Computed values

GFN1-xTB (tight binding) run on ordered Sn₀.₃₇₅Si₀.₆₂₅ (Pm) (remark: without LO-TO splitting) finished: highest optical phonon frequency at Γ = 482 cm^-1
r2SCAN+rVV10 run on ordered Hf₀.₆Zr₀.₄Se₂ (P-3m1) (remark: without LO-TO splitting) finished: highest optical phonon frequency at Γ = 268 cm^-1